Calculated properties

crystal, space group, method, formation energy [eV/atom]
Cr3Mo2O12, Pbcn, DFT-r2SCAN, -2.09
L12 GdAl3, -, DFT-r2SCAN, -0.42